We ran ωB97M-V/SMD//B3LYP-D4 on the aqueous oxidation of the Si-B bond of SiH2(OH)-BH3⁻ (a cluster model of boron-doped silicon) by H2O2 with F⁻ (microsolvated by 3 additional waters, 1 M etchant with its components preassociated, oxidation in a single step) (remark: this method missed its lab check; continuum solvation is poor at so high a charge) and found that its electronic complexation energy (reactant complex minus separated reactants) is -33.2 kJ/mol, its electronic energy of the transition state relative to the separated reactants (Si-O forms, B-O forms, Si-B breaks, O-O breaks and H transfer) is 89.0 kJ/mol and its electronic energy ΔE of the product complex referenced to the free reactants is -525.7 kJ/mol.
We ran ωB97M-V/SMD//B3LYP-D4 on aqueous acid attack by H$_{3}$O⁺ on cluster-modeled SiO$_{2}$ (Si(OSiH$_{3}$)(OH)$_{2}$-OSiH$_{3}$) with hydrolytic Si-O bond rupture (no explicit water beyond the model, etchant concentration 1 mol·L⁻¹, associative mechanism) (remark: this method missed its lab check; with so few waters the separated reactants lie too high, so the etchant seems too reactive) and found that its electronic complexation energy (reactant complex minus separated reactants) is -36.5 kJ/mol, its ΔE‡_el (separated reactants → TS1, Si-O bond formation) is 35.4 kJ/mol, its ΔE$_{elec}$ of the intermediate (adduct) vs. separated reactants is 3.1 kJ/mol, its electronic energy of TS2 (Si-O bond cleavage) relative to the separated reactants is 20.6 kJ/mol and its electronic energy ΔE of the product complex referenced to the free reactants is 0.9 kJ/mol.
We ran ωB97M-V/SMD//B3LYP-D4 on the Si(OH)$_{2}$O(SiH$_{2}$O)$_{2}$ ring + H$_{2}$F$_{3}$⁻ reaction (aqueous, Si-O cleavage at Si(OH)$_{2}$-O, strained SiO$_{2}$ cluster model) (3 extra explicit H2O, [etchant] = 1 M, associative pathway) (remark: this method missed its lab check) and found that its electronic complexation energy (reactant complex minus separated reactants) is -56.3 kJ/mol, its E$_{el}$(TS1) − E$_{el}$(separated reactants) for Si–F bond formation with H transfer is -16.1 kJ/mol, its ΔE$_{elec}$ of the intermediate (adduct) vs. separated reactants is -46.5 kJ/mol, its electronic energy of TS2 (Si-O bond cleavage and H transfer) relative to the separated reactants is -31.5 kJ/mol and its electronic energy ΔE of the product complex referenced to the free reactants is -69.1 kJ/mol.
We ran ωB97M-V/SMD//B3LYP-D4 on the NH$_{3}$-assisted Sn-O hydrolysis step in aqueous etching of SnO$_{2}$ (modeled by the Sn(OH)$_{3}$-OSn(OH)$_{3}$ cluster) (3 extra explicit H2O, [etchant] = 1 M, hydrolysis pathway) (remark: this method missed its lab check; includes the metal's uptake of water; the metal may hold too few waters; forms with a further bridge, which can be much lower, were left out) and found that its electronic complexation energy (reactant complex minus separated reactants) is -219.1 kJ/mol and its transition-state electronic energy for Sn–O bond cleavage relative to separated reactants is -168.7 kJ/mol.